α-cristobalite SiO2(101) slab bearing 4.9 single silanols (≡Si-OH) per square nanometer of surface, band of the Si-O stretch of O bonded to Si and Y (the lower in wavenumber of 2 such; one mode per cell) at the reacting site after the step Y-O-H* + HfCl4 → Y-O-HfCl3* + HCl (earlier: YCp3 binds at O-H and loses Cp as CpH, then H2O replaces the grafted group's Cp with OH, releasing CpH (twice)), cell area 1.6 nm² | rev-vdW-DF2 (remark: one OH had gained or lost an atom beforehand, which the equation doesn't show; the product may have lower forms) | average length of the bonds undergoing the stretching vibration 1.595 Å
CuAu-type In0.5Ga0.5As, Ga-site Fe (FeGa), alloy with ordered site occupancies, energetically preferred defect structure taken separately for each charge | DD-r2SCAN (remark: not checked against measurements) | minimum principal component of the elastic dipole tensor for q = 0 (positive = expansive) -0.9 eV | P_2 (q = 0), elastic dipole tensor eigenvalue with P_1 ≤ P_2 ≤ P_3 (positive for expansion) -0.2 eV | largest principal value of the elastic dipole tensor in charge state 0 (positive for lattice expansion) -0.2 eV
arsenic atom replacing tungsten in a free-standing 2H-WS2 monolayer | DFT-HSE06 (remark: such sites, shapes and spins missed their lab check) | total spin magnetisation (q = -1) 0.0 μB | nearest-neighbor As–S distance in charge state -1 2.39 Å | Q_B(As) at q = -1 0.91 e | total spin magnetisation (q = -2) 1 μB | nearest-neighbor As–S distance in charge state -2 2.42 Å | Q_B(As) at q = -2 0.94 e
bare Al(111), surface Al atom (bonded to 8 Al, and to Pt of the adsorbate; level with the adsorbate-free surface's top heavy atom) beside reacted Pt(MeCp)Me3 (split into C3H9Pt (on Al) and C6H7 (on Al)), coverage 0.91 per nm² | r2SCAN ΔSCF on r2SCAN+rVV10 geometries (remark: its lab check passed, but had no case like this; other products may be lower) | Al 2p3/2 core-level binding energy (CLBE, Fermi-level reference, aligned to one measured peak) 72.79 eV | ΔBE(Al 2p3/2) vs. the substrate peak 0.14 eV | initial-state contribution to the Al 2p3/2 core-level shift relative to the substrate peak 0.18 eV | relaxation contribution to the Al 2p3/2 chemical shift with respect to the substrate peak -0.04 eV
GaAl3P4 [P-43m], W on Al's site, an ordered alloy | DFT-r2SCAN | shortest W–P bond length, q = +2 2.35 Å | magnitude of the W displacement from its lattice site for defect charge +2 0.01 Å | shortest W–P bond length, q = +1 2.38 Å | magnitude of the W displacement from its lattice site for defect charge +1 0.01 Å | shortest W–P bond length, q = 0 2.36 Å | magnitude of the W displacement from its lattice site for defect charge 0 0.00 Å
C on O's site with added H near the interface of amorphous Al2O3 on β-Ga2O3(-201), 0.8 Å into β-Ga2O3 from interface 1 | DFT-HSE06 (remark: one site in one model; the passivant doesn't stay bonded at the defect; the defect moves or rebonds away from this site) | integrated spin density in charge state +6 1 μB | maximum Hirshfeld spin moment on a single atom (Ga), charge state +6 0.23 μB
amorphous HfO2 with 6.7 OH per nm², band of the Hf-O stretch of OH bonded to Hf (2 modes per cell), 1.2 nm² cell | r2SCAN+rVV10 (remark: not checked against measurements; one small patch, and a learned potential made the glass) | integrated IR absorption intensity per cell, polarised along the surface normal 47 km/mol
clean (110) surface of molybdenum, band of the bend of NH bonded to three Mo (2 modes per cell) at the reacting site after the step NH2* → NH* + H* (earlier: NH2 is adsorbed alone), cell area 1.1 nm² | DFT-PBEsol (remark: such values missed their lab check in r2SCAN+rVV10; the product may have lower forms) | intensity-weighted ⟨ν̃_harm⟩ 653 1/cm
N2H4 on Ir(111) in the presence of preadsorbed Cp (1.9 × 10¹⁴ cm⁻²), surface cell area 1.61 nm² | rev-vdW-DF2 (remark: this method missed its lab check on clean surfaces; the layer has a lower arrangement that the search missed; the clean surface's cell may differ in width) | adsorption energy relative to that on the clean surface (positive = destabilized) 0.33 eV
amorphous In-Ga-Zn oxide (In:Ga:Zn = 1:3:6), Zn atom (neighbours O at 1.98, 2.02 and 2.04 Å; H at 1.67 Å; nearest metal Zn at 2.86 Å; 1.67 Å from the defect) at an O vacancy holding one H (charge -1; as H on metal; the missing O was bonded to 1 Ga and 3 Zn; nearest metals Zn at 1.5 Å, Ga at 1.7 Å, Zn at 2.0 Å, Zn at 2.3 Å and Ga at 3.4 Å) | HSE06 on r2SCAN geometries (remark: such values missed their lab check; a learned potential made the glass; metals trap two of the electrons, and in HSE06 such forms are almost never as stable as charge +1) | zinc-67 quadrupolar coupling C_Q 25.8 MHz | asymmetry η_Q of the quadrupole coupling tensor 0.38
the gas-phase dissociative ionization e⁻ + InBr3(SMe2) → InBr2(SMe2) + Br⁺ + 2 e⁻ | CCSD(T)//ωB97X-D3(BJ) (remark: not checked against measurements) | thermochemical threshold at 0 K 15.10 eV
acidic Si–C hydrolysis (cluster: Si(OH)3-CH3, model for: low-k SiCOH, etchant: aq. H3O⁺), 1 M etchant, +2 explicit H2O, dissociative route | ωB97M-V/SMD//B3LYP-D4 (remark: this method missed its lab check; probably too high, as the hydronium must stay beside the bond) | maximum Gibbs energy rise from the reactants or any minimum to a later transition state at 25 °C 164.0 kJ/mol | log10 of the Eyring rate constant per bond (s⁻¹) at 25 °C and 1 M etchant -15.9 | log_10 of the per-bond second-order Eyring rate constant (M⁻¹ s⁻¹) at 25 °C in the dilute limit -15.9